DFT results

With r2SCAN, we obtain for He in an interstitial position in trinickel aluminide in Pm-3m (lowest-energy site, He coordinated by 6 Ni) (remark: run without spin, though r2SCAN would give the crystal moments) a vibrational energy ħω of He in the fixed host (lowest of three modes) of 38 meV, a vibrational energy ħω of He in the fixed host (middle of three modes) of 38 meV and a vibrational energy ħω of He in the fixed host (highest of three modes) of 40 meV.
Calculations on helium trapped by the aluminum vacancy in rhodium aluminide in Pm-3m (He with 8 Rh and 6 Al neighbors) with r2SCAN yield a vibrational energy ħω of He in the fixed host (lowest of three modes) of 60 meV, a vibrational energy ħω of He in the fixed host (middle of three modes) of 60 meV and a vibrational energy ħω of He in the fixed host (highest of three modes) of 60 meV.